{"formula": "HfZrMoZn", "sg": "P4mm", "xc": "PBEsol+DMFT", "largest lasting moment of a d shell in the paramagnet [μB]": 0.129, "largest instantaneous moment of a d shell [μB]": 1.715, "mass enhancement of the quasiparticles": 1.046}
{"formula": "ScCo4Zn", "sg": "F-43m", "case": "neutral Co-on-Sc antisite, 24-atom cell", "xc": "PBEsol+DMFT", "largest lasting moment of a d shell in the paramagnet [μB]": 1.193, "largest instantaneous moment of a d shell [μB]": 1.738}
{"formula": "VPt14Ni", "sg": "P4/mmm", "xc": "PBEsol+DMFT", "largest lasting moment of a d shell in the paramagnet [μB]": 0.435, "largest instantaneous moment of a d shell [μB]": 1.911}
{"formula": "RhCo2Ir6", "sg": "Immm", "xc": "PBEsol+DMFT", "largest lasting moment of a d shell in the paramagnet [μB]": 0.375, "largest instantaneous moment of a d shell [μB]": 1.539, "mass enhancement of the quasiparticles": 1.272}
{"formula": "TiTaPt2Al4", "sg": "Pmm2", "xc": "PBEsol+DMFT", "largest lasting moment of a d shell in the paramagnet [μB]": 0.167, "largest instantaneous moment of a d shell [μB]": 1.659, "mass enhancement of the quasiparticles": 1.054}
{"formula": "Fe2PtNi", "sg": "I-4m2", "xc": "PBEsol+DMFT", "largest lasting moment of a d shell in the paramagnet [μB]": 2.281, "largest instantaneous moment of a d shell [μB]": 2.626}
{"formula": "MgFe2O4", "sg": "P2/m", "xc": "PBEsol+DMFT", "largest lasting moment of a d shell in the paramagnet [μB]": 4.621, "largest instantaneous moment of a d shell [μB]": 4.656}
{"formula": "MnAl (manganese aluminum)", "sg": "Pm-3m", "xc": "PBEsol+DMFT", "largest lasting moment of a d shell in the paramagnet [μB]": 2.466, "largest instantaneous moment of a d shell [μB]": 2.900}